{"formula": "Cs2AgCaF6", "sg": "P4/mmm, #123", "xc": "DFT-r2SCAN", "field gradient Vzz (Cs) [×10²¹ V/m²]": -0.33, "field gradient's asymmetry (Cs)": 0.00, "quadrupole coupling size (Cs) [MHz]": 0.027, "highest NQR line (Cs) [MHz]": 0.006, "field gradient Vzz (Ag) [×10²¹ V/m²]": 4.51, "field gradient's asymmetry (Ag)": 0.00}
{"formula": "LaSc2Ga3", "sg": "P4/mmm, #123", "xc": "DFT-r2SCAN", "field gradient Vzz (La) [×10²¹ V/m²]": -10.3, "field gradient's asymmetry (La)": 0.00, "quadrupole coupling size (La) [MHz]": 51.4, "highest NQR line (La) [MHz]": 11.0, "field gradient Vzz (Sc) [×10²¹ V/m²]": 0.50, "field gradient's asymmetry (Sc)": 0.00}
{"formula": "CsHgBeF6", "sg": "C2, #5", "xc": "DFT-r2SCAN", "field gradient Vzz (Cs) [×10²¹ V/m²]": 5.40, "field gradient's asymmetry (Cs)": 0.83, "quadrupole coupling size (Cs) [MHz]": 0.448, "highest NQR line (Cs) [MHz]": 0.089, "field gradient Vzz (Be) [×10²¹ V/m²]": 0.146, "field gradient's asymmetry (Be)": 0.73}
{"formula": "La5Sn3S", "sg": "P63/mcm", "xc": "DFT-r2SCAN", "field gradient Vzz (Sn) [×10²¹ V/m²]": 10.6, "field gradient's asymmetry (Sn)": 0.16, "field gradient Vzz (S) [×10²¹ V/m²]": -0.70, "field gradient's asymmetry (S)": 0.00, "quadrupole coupling size (S) [MHz]": 1.18, "highest NQR line (S) [MHz]": 0.591}
{"formula": "CsK2YbCr2O8", "sg": "Cm", "xc": "r2SCAN+U", "field gradient Vzz (Cs) [×10²¹ V/m²]": -6.39, "field gradient's asymmetry (Cs)": 0.04, "quadrupole coupling size (Cs) [MHz]": 0.530, "highest NQR line (Cs) [MHz]": 0.113}
{"formula": "InGaSeS", "sg": "P3m1", "xc": "r2SCAN+rVV10", "field gradient Vzz (In) [×10²¹ V/m²]": -14.8, "field gradient's asymmetry (In)": 0.00, "quadrupole coupling size (In) [MHz]": 276, "highest NQR line (In) [MHz]": 46.0, "field gradient Vzz (Ga) [×10²¹ V/m²]": -6.62, "field gradient's asymmetry (Ga)": 0.00}
{"formula": "Zr2SnN", "sg": "P63/mmc, #194", "xc": "DFT-r2SCAN", "field gradient Vzz (Zr) [×10²¹ V/m²]": 2.20, "field gradient's asymmetry (Zr)": 0.00, "quadrupole coupling size (Zr) [MHz]": 9.36, "highest NQR line (Zr) [MHz]": 2.81, "field gradient Vzz (Sn) [×10²¹ V/m²]": -27.3, "field gradient's asymmetry (Sn)": 0.00}
{"formula": "ordered WTe0.5Se1.5", "sg": "P-6m2, #187", "xc": "r2SCAN+rVV10", "field gradient Vzz (Te) [×10²¹ V/m²]": -14.4, "field gradient's asymmetry (Te)": 0.00}
{"formula": "K4CrO4(NO3)2", "sg": "P21/c, #14", "xc": "DFT-r2SCAN", "field gradient Vzz (Cr) [×10²¹ V/m²]": -0.86, "field gradient's asymmetry (Cr)": 0.35, "quadrupole coupling size (Cr) [MHz]": 3.14, "highest NQR line (Cr) [MHz]": 1.60}
{"formula": "K2ZrAs2S6", "sg": "P-3, #147", "xc": "r2SCAN+rVV10", "field gradient Vzz (S) [×10²¹ V/m²]": 14.8, "field gradient's asymmetry (S)": 0.07, "quadrupole coupling size (S) [MHz]": 24.9, "highest NQR line (S) [MHz]": 12.4}
{"formula": "C6H7ClN2O2", "sg": "P-1", "xc": "r2SCAN+rVV10", "field gradient Vzz (Cl) [×10²¹ V/m²]": -4.10, "field gradient's asymmetry (Cl)": 0.58, "quadrupole coupling size (Cl) [MHz]": 8.09, "highest NQR line (Cl) [MHz]": 4.27}
{"formula": "ScMgRh2Ga2", "sg": "P-3m1", "xc": "DFT-r2SCAN", "field gradient Vzz (Sc) [×10²¹ V/m²]": -0.55, "field gradient's asymmetry (Sc)": 0.00, "quadrupole coupling size (Sc) [MHz]": 2.92, "highest NQR line (Sc) [MHz]": 0.627, "field gradient Vzz (Mg) [×10²¹ V/m²]": 1.36, "field gradient's asymmetry (Mg)": 0.00}
{"formula": "Sc5RuAl4", "sg": "P4/mmm, #123", "xc": "DFT-r2SCAN", "field gradient Vzz (Ru) [×10²¹ V/m²]": 0.42, "field gradient's asymmetry (Ru)": 0.00, "quadrupole coupling size (Ru) [MHz]": 4.73, "highest NQR line (Ru) [MHz]": 1.42}
{"formula": "thallium hexafluoroantimonate", "sg": "R-3m, #166", "xc": "DFT-r2SCAN", "field gradient Vzz (Tl) [×10²¹ V/m²]": 2.91, "field gradient's asymmetry (Tl)": 0.00, "field gradient Vzz (Sb) [×10²¹ V/m²]": -1.61, "field gradient's asymmetry (Sb)": 0.00, "quadrupole coupling size (Sb) [MHz]": 21.2, "highest NQR line (Sb) [MHz]": 6.35}
{"formula": "Rb3FeBr5", "sg": "Ibam", "xc": "r2SCAN+U+rVV10", "field gradient Vzz (Fe) [×10²¹ V/m²]": 20.0, "field gradient's asymmetry (Fe)": 0.09}
{"formula": "Sc6Ru7Al16", "sg": "Fm-3m, #225", "xc": "DFT-r2SCAN", "field gradient Vzz (Sc) [×10²¹ V/m²]": 5.19, "field gradient's asymmetry (Sc)": 0.00, "quadrupole coupling size (Sc) [MHz]": 27.6, "highest NQR line (Sc) [MHz]": 5.92}
{"formula": "YAg3Al", "sg": "P21/m, #11", "xc": "DFT-r2SCAN", "field gradient Vzz (Y) [×10²¹ V/m²]": -2.45, "field gradient's asymmetry (Y)": 0.28, "field gradient Vzz (Al) [×10²¹ V/m²]": -1.05, "field gradient's asymmetry (Al)": 0.09, "quadrupole coupling size (Al) [MHz]": 3.72, "highest NQR line (Al) [MHz]": 1.11}
{"formula": "C16H28CoN2O8", "sg": "P-1, #2", "xc": "r2SCAN+rVV10", "field gradient Vzz (N) [×10²¹ V/m²]": -8.15, "field gradient's asymmetry (N)": 0.02, "quadrupole coupling size (N) [MHz]": 4.03, "highest NQR line (N) [MHz]": 3.04, "field gradient Vzz (Co) [×10²¹ V/m²]": 12.7, "field gradient's asymmetry (Co)": 0.81}
{"formula": "Y5RuSb2", "sg": "Pnma, #62", "xc": "r2SCAN+rVV10", "field gradient Vzz (Ru) [×10²¹ V/m²]": 6.95, "field gradient's asymmetry (Ru)": 0.34, "quadrupole coupling size (Ru) [MHz]": 77.3, "highest NQR line (Ru) [MHz]": 22.7, "field gradient Vzz (Sb) [×10²¹ V/m²]": -4.07, "field gradient's asymmetry (Sb)": 1}
{"formula": "YPdAs2", "sg": "I4/mmm, #139", "xc": "DFT-r2SCAN", "field gradient Vzz (Y) [×10²¹ V/m²]": -0.36, "field gradient's asymmetry (Y)": 0.00}
{"formula": "Ba4LaMn3O12", "sg": "R-3m, #166", "xc": "r2SCAN+U", "field gradient Vzz (La) [×10²¹ V/m²]": -14.9, "field gradient's asymmetry (La)": 0.00, "quadrupole coupling size (La) [MHz]": 74.2, "highest NQR line (La) [MHz]": 15.9}
{"formula": "Pt2AuAl2", "sg": "P4/mbm, #127", "xc": "DFT-r2SCAN", "field gradient Vzz (Al) [×10²¹ V/m²]": 2.46, "field gradient's asymmetry (Al)": 0.90, "quadrupole coupling size (Al) [MHz]": 8.72, "highest NQR line (Al) [MHz]": 2.34}
{"formula": "ordered NaSn0.5Ge0.5Se2", "sg": "Pmn21, #31", "xc": "r2SCAN+rVV10", "field gradient Vzz (Ge) [×10²¹ V/m²]": 2.83, "field gradient's asymmetry (Ge)": 0.31, "quadrupole coupling size (Ge) [MHz]": 13.4, "highest NQR line (Ge) [MHz]": 2.22}
{"formula": "Ba7SeS5", "sg": "Cmcm, #63", "xc": "r2SCAN+rVV10", "field gradient Vzz (Se) [×10²¹ V/m²]": 4.65, "field gradient's asymmetry (Se)": 0.42}